| Crystal | Case | Functional | Remark | Result |
|---|---|---|---|---|
| SiH2Cl2(a) → SiH2Cl(a) + Cl(a) on the W(110) facet | - | harmonic transition-state theory on rev-vdW-DF2 | this method missed its lab check on barriers; it probably has a faster way to split | log10(k1/s⁻¹), forward step, T = 200 °C 12.5; log10(k1/s⁻¹), forward step, T = 300 °C 12.6; log10(k1/s⁻¹), forward step, T = 400 °C 12.6; log10 kb (s⁻¹ per site, unit coverages) at 300 °C 5.5; log10 of the fraction of gas-phase collisions with the surface that lead to reaction at 300 °C 0.0 |
| amorphous In-Ga-Zn oxide (In:Ga:Zn = 10:1:1) | O atom (bonded to 2 In and 1 Ga; 2.78 Å from the defect) at an O vacancy holding two H (charge +2; as one H on metal and a hydroxyl; the missing O was bonded to 3 In and 1 Zn; nearest metals In at 1.9 Å, In at 2.3 Å, Zn at 2.6 Å, In at 2.8 Å and In at 3.4 Å) | HSE06 on r²SCAN geometries | such values missed their lab check; a learned potential made the glass | ¹⁷O NMR quadrupolar coupling parameter C_Q 4.13 MHz |